Computed values

3C-SiC (#216), vacancy–P defect pair (V_Si–P_Si), ground-state configuration in each charge state by HSE (remark: not checked against measurements) => lowest principal value of the elastic dipole tensor for q = -1, EF = E_VBM (positive = expansive) -3.4 eV, P2 (principal elastic dipole components ordered P1 ≤ P2 ≤ P3, positive = expansive), q = -1, EF = E_VBM -3.0 eV, elastic dipole tensor, max. principal value (q = -1, EF at VBM, > 0 for expansion) 5.5 eV